Q: What does HSE06 give for the (010) surface of Pb3S2Se [C2/c] (19.0 Å film)?
A: The ionization potential (IP) is 4.64 eV.